Mn3As2 (F-43m, #216) was studied in r2SCAN, where its density equals 5.04 g/cm³, its energy above competing phases equals 77 meV/atom and its cohesive energy equals 3.45 eV/atom.